Calculated properties

We ran rev-vdW-DF2//r²SCAN+rVV10 on ZnEt2 adsorbed on bare InAs(110) (coverage 0.64 per nm², intact) (remark: the same calculation in r2SCAN+rVV10 missed its lab check) and found that its E_ad (negative values indicate attraction to the surface) is -0.68 eV.
When an In atom (neighbours O at 2.07, 2.09, 2.11, 2.20 and 2.23 Å; nearest metal In at 3.21 Å; 5.32 Å from the defect) at an O vacancy holding one H (charge 0; as H on metal; the missing O was bonded to 2 In and 2 Zn; nearest metals Zn at 2.0 Å, In at 2.1 Å, In at 2.1 Å, Zn at 3.2 Å and Zn at 3.5 Å) in In-Ga-Zn oxide (amorphous, 5:1:3 metal atomic ratio) is calculated with HSE06 on r²SCAN geometries (remark: a learned potential made the glass; it may ionize in a larger cell; this form is never the stable one in HSE06), the s-orbital spin population in the atom's PAW sphere is 0.003 electrons, the p contribution to the atom's net spin in its projector augmented-wave (PAW) sphere is 0.001 electrons and the l = 2 spin population in the atom's PAW augmentation sphere is 0.001 electrons.
We ran r²SCAN+rVV10//rev-vdW-DF2 on the reaction NiCp2(g) → Ni(s) + 5/3 C6H6(g) (remark: this method missed its lab check, putting depositions too far uphill) and found that its ΔE_elec of reaction is -1.95 eV, its thermodynamic driving force as ΔG of reaction at 200 °C, each gas at 1 bar is -2.21 eV, its thermodynamic driving force as ΔG of reaction at 300 °C, each gas at 1 bar is -2.27 eV and its thermodynamic driving force as ΔG of reaction at 400 °C, each gas at 1 bar is -2.33 eV.
When the reaction Ti(dmae)2* + Hdmae(g) → Ti(dmae)3* + H* (on O) (dmae = 2-dimethylaminoethoxide) at a top Ti atom (originally bonded to 5 O) on bare anatase TiO2(101) (1.55 nm² cell) is calculated with HSE06-D3(BJ)//r²SCAN+rVV10 (remark: not checked against measurements; a state may be metastable; crowded by its periodic images), the reaction energy of ligand uptake is -0.40 eV.
We ran r²SCAN ΔSCF on r²SCAN+rVV10 geometries on an O atom (bonded to C) of intact adsorbed Co(CO)3(NO) on bare (0001)-oriented ruthenium surface (0.99 nm⁻² coverage) (remark: not checked against measurements; partly dissociated, with a bond stretched by over 18%; a charge-transfer final state, so the main line may lie higher) and found that its O 1s BE shift (after adding the work function of the surface without adsorbates, reference: O attached to C in Co(CO)₃(NO) vapor) is -2.60 eV and its electronic relaxation part of the work-function-corrected oxygen 1s XPS shift vs. O attached to C in Co(CO)₃(NO) vapour (Φ of the adsorbate-free surface added) is -2.37 eV.
We ran PBEsol on the band of the antisymmetric deformation of CH3 bonded to C (the higher in wavenumber of 2 such; one mode per cell) at the reacting site before the step Et* + H* → C2H6 (earlier: C2H6 dissociates at a bond to H) on Rh(111) with no preadsorbed species (1.0 nm² surface cell) (remark: such values missed their lab check in r2SCAN+rVV10) and found that its vibrational frequency in the harmonic approximation is 1453 cm-1.
When hafnium diffusing by the vacancy mechanism in pentatitanium trisilicide (space group P6₃/mcm) (substitutional on the Ti site, paired with V_Ti) is calculated with r2SCAN (remark: not checked against measurements; a structure wasn't relaxed in its final electronic state; activation energies built on it missed their lab check), the activation energy for migration in the [001] direction is 2.93 eV, the upper bound on the 3D migration barrier is 3.81 eV and the maximum saddle-point energy of the dopant-moving jumps, with the lowest dopant–vacancy pair as zero is 2.93 eV.
When dissociation of adsorbed Si₂H₆ into 2 adsorbed SiH₃ on the Si-terminated TaSi₂(101̄2) surface precovered with 15.7 F per nm² (supercell area of 1.53 nm²) is calculated with harmonic transition-state theory on rev-vdW-DF2 (remark: this method missed its lab check on clean surfaces' barriers; the layer has a lower arrangement that the search missed; the barrier may be too high, as the path starts above the reactants' lowest state; the surface itself rearranges; counts from the reactant's rearranged layer; the top may be too high, as its layer is in a higher form than the reactant's; the search may have missed a lower arrangement of the layer; may include a further rebuilding of the surface; a lower path, on which other bonds change too, may exist), the decadic logarithm of the reactive sticking coefficient at 300 °C in the absence of blocking by the layer is -16.3.